a-InGaZnO4 (low density, 5.24 g/cc), O atom (bonded to 1 Ga and 2 Zn; to 2 Ga and 2 Zn without the defect; 1.70 Å from the defect) at an O vacancy holding one H (charge +1; as H on metal; the missing O was bonded to 1 Ga and 2 Zn; nearest metals Ga at 1.9 Å, Zn at 2.1 Å, Zn at 2.2 Å, Zn at 3.0 Å and Ga at 3.0 Å) by r2SCAN (remark: not checked against measurements; a learned potential made the glass; includes a lasting rearrangement of the glass; without the cell's charged background, about 0.2 eV higher per unit of positive charge; with the core hole its sign may differ) -> initial-state O 1s binding-energy shift (relative to its element's mean in the defect-free film) -0.19 eV, initial-state O 1s binding-energy shift (relative to the same atom without the defect) 0.18 eV